DFT results

Formula & Space group & Case & Functional & Remark & Result \\
\hline
Al3Sc & Pm-3m & Be diffusion via vacancies, on the Al sublattice, in a pair with one Al vacancy & r²SCAN & this method missed its lab check & activation energy of diffusion at a fixed vacancy concentration 1.16 eV \\
MeOH adsorbed on AlN(10-10), with one NH2 on each top Al and one H on each top N & - & coverage 1.08 × 10¹⁴ cm⁻², molecular state & r²SCAN+rVV10 & not checked against measurements & adsorption energy (negative if bound) -0.60 eV \\
P21/c monoclinic Hf0.5Zr0.5O2 with 6.25% Gd and 3.12% Ge cation-site substitution and 1.56% compensating O-site vacancies & - & σ = 0, single SQS configuration, Zr15Hf14Gd2GeO63 & HSE & - & mean static permittivity (at fixed strain) 18.3; lowest principal static permittivity (at fixed strain) 15.7; middle principal static permittivity (at fixed strain) 18.8; highest principal static permittivity (at fixed strain) 20.4 \\
DMAS/bare TiC(100) & - & coverage 0.82 per nm², reacted: split into SiC2H8N (on C and Ti) and H (on C), 1 Si-H bond opened & r²SCAN+rVV10 & this method missed its lab check; other products may be lower & reactive adsorption energy from the gas (negative if exothermic) -2.74 eV \\
Si migration along the Σ9 (114)[1-10] symmetric tilt GB of bcc W & - & - & r²SCAN & this method missed its lab check; may depend on the cell's width & migration barrier of the Si interstitial or interstitialcy (along [22-1]) 4.44 eV \\
V2N & P-31m & dissolved Mo, rich limits set by the pure elements or spontaneous vacancies, ignoring other compounds & PBEsol on r²SCAN geometries & the same calculation in r2SCAN missed its lab check; this route is in doubt & equilibrium activation energy of diffusion by V vacancies, from its most stable site (V-rich) 5.51 eV; equilibrium activation energy of diffusion by V vacancies, from its most stable site (N-rich) 3.82 eV \\
CO on clean Ru(10-10) & - & coverage 1.09 × 10¹⁴ cm⁻², molecular state & RPBE & the same calculation in r2SCAN+rVV10 missed its lab check & adsorption energy (negative if bound) -1.81 eV \\
polar orthorhombic (Pca21) HfO2 with Sn on 6.25% of the cation sites & - & (001) film at +2% biaxial strain, one quasi-random Hf30Sn2O64 cell, uniform polarization reversal with oxygen crossing the cation planes, through Pbcm & GGA-PBEsol & not checked against measurements & switching barrier 174.7 meV per formula unit; energy of the reversed state relative to the start, with the dopants left in place 0.3 meV per formula unit; spontaneous polarization (half the charge switched along c) 73.4 μC/cm² \\
amorphous In-Ga-Zn-O (In:Ga:Zn = 3:2:1) & - & O atom (bonded to 2 Ga and 1 Zn; 2.72 Å from the defect) at an O vacancy (charge 0; the missing O was bonded to 1 Ga and 3 Zn; nearest metals Zn at 1.6 Å, Ga at 1.7 Å, Zn at 2.3 Å, Zn at 2.5 Å and In at 3.2 Å) & HSE06 on r²SCAN geometries & such values missed their lab check; a learned potential made the glass & quadrupole coupling C_Q of ¹⁷O 5.25 MHz \\
melt-quenched amorphous InGaZnO4 (quench rate 3 K/ps) & - & Zn atom (bonded to 5 O; 2.57 Å from the defect) at interstitial H (charge -1; as a hydroxyl; nearest metals Ga at 2.3 Å, Zn at 2.4 Å, Zn at 2.5 Å, Zn at 2.6 Å and In at 2.6 Å) & r²SCAN & not checked against measurements; a learned potential made the glass; it may ionize in a larger cell; metals trap two of the electrons, and in HSE06 such forms are almost never as stable as charge +1; without the cell's charged background, about 0.2 eV higher per unit of positive charge; with the core hole its sign may differ & initial-state Zn 1s binding-energy shift (relative to its element's mean in the defect-free film) -0.26 eV; initial-state Zn 1s binding-energy shift (relative to the same atom without the defect) 0.18 eV \\
hexagonal GaN & - & Ir-for-Ga substitution, charge +2, atom: N with 1 Ir at 1.93 Å and 3 Ga at 2.02 Å, 1.9 Å from the defect & HSE06 ΔSCF on r²SCAN geometries & such values missed their lab check & core-level N 1s binding-energy shift (relative to the perfect crystal) 1.84 eV \\
NH2 on unpassivated Si(111) (2×2) with adatoms and rest atoms & - & coverage 0.65 × 10¹⁴ cm⁻², molecular state & RPBE-D3//r²SCAN+rVV10 & the same calculation in r2SCAN+rVV10 missed its lab check; the gap nearly closes, so it's sensitive to the cell and method & adsorption energy (negative if bound) -3.33 eV \\
bare, unpassivated (-111) surface of the monoclinic polymorph of ZrO2 & - & surface O atom (bonded to 2 Zr, and to Si of the adsorbate; 0.1 Å above the adsorbate-free surface's top heavy atom) beside intact adsorbed SiH2Cl2, surface concentration Γ = 0.75 nm⁻² & PBEsol ΔSCF on r²SCAN+rVV10 geometries & its lab check passed, but had no case like this; at best metastable, as a reacted form is lower & core-level O 1s binding energy (from the vacuum level of the adsorbate-free surface, calibrated to one measured line) 535.95 eV; core-level O 1s binding-energy shift (relative to the substrate's own line) 0.61 eV \\
CH3O(ads) → HCHO(ads) + H(ads) on Al-terminated Ni2Al3(10-11) & - & - & r²SCAN+rVV10//rev-vdW-DF2 & the same calculation in rev-vdW-DF2 missed its lab check; the saddle is mainly another motion than the bond's breaking & activation barrier from the adsorbed reactant 1.65 eV \\
excess argon atom in a-Ti37Al27C36 & - & in one cell, at the highest saddle of the easiest endless path, with nearby atoms Al 2.55, Al 2.60, Al 2.65, Al 2.85, Al 3.07, Al 3.11, Al 3.22, Ti 3.45, Ti 3.56 Å away, without zero-point energy & PBEsol on rescaled r²SCAN geometries & not checked against measurements; for H in metallic glasses such barriers are mostly above the measured ones; a learned potential made the glass & activation energy of permeation (per atom, from Ar gas) 6.47 eV \\
amorphous SiO2 slab bearing 4.1 OH per square nanometer of surface & - & band of the O-H stretch of hydrogen-bonded OH bonded to Si (the higher in wavenumber of 2 such; one mode per cell) at the reacting site before the step O-H* + Si(nPr)(OMe)3 → O-Si(OMe)3* + C3H8, in-plane cell area of 1.5 nm² & r²SCAN+rVV10 & such values missed their lab check in r2SCAN+rVV10; one small patch, and a learned potential made the glass & harmonic wavenumber 3604 cm-1; harmonic wavenumber with D in place of H 2624 cm-1 \\